Simulation summary

## the reaction Mo(PhEt)2* → Mo(PhEt)* + PhEt* on Mo(110) precovered with 4.6 H per nm², 1.75 nm² cell, PhEt: ethylbenzene
harmonic transition-state theory on RPBE//rev-vdW-DF2 results
remark: the path may rise further; any barrier to entering the layer is left out; only an estimate, as no saddle converged; may be too fast, as any rise to the separated fragments isn't counted
log10(reaction probability per collision from the gas) at 300 °C, site blocking by the layer ignored: -18.6

## N₂H₄* → 2 NH₂* on NH-precovered Rh(111) (4.0 NH/nm²), slab cell with a surface area of 1.01 nm²
harmonic transition-state theory on r2SCAN+rVV10//rev-vdW-DF2 results
remark: the same calculation in rev-vdW-DF2 missed its lab check on clean surfaces' barriers; any barrier to entering the layer is left out; the slab's lower magnetic state isn't used
log10(reaction probability per collision from the gas) at 300 °C, site blocking by the layer ignored: 0.0

## N₂H₄* dissociation to NH₂NH* and H* on the Ru(0001) surface at a Cp precoverage of 1.3 nm⁻², slab cell with a surface area of 1.59 nm²
harmonic transition-state theory on rev-vdW-DF2 results
remark: this method missed its lab check on clean surfaces' barriers; any barrier to entering the layer is left out
log10(reaction probability per collision from the gas) at 300 °C, site blocking by the layer ignored: 0.0

## dissociation step *(CH₃)₂NNH₂ → *N(CH₃)₂ + *NH₂ on F/Ir(111) with 9.7 F atoms per nm² already on the surface, slab cell with a surface area of 1.03 nm²
harmonic transition-state theory on r2SCAN+rVV10//rev-vdW-DF2 results
remark: the same calculation in rev-vdW-DF2 missed its lab check on clean surfaces' barriers; the barrier may be too low, as DFT didn't follow the whole path; any barrier to entering the layer is left out
log10(reaction probability per collision from the gas) at 300 °C, site blocking by the layer ignored: 0.0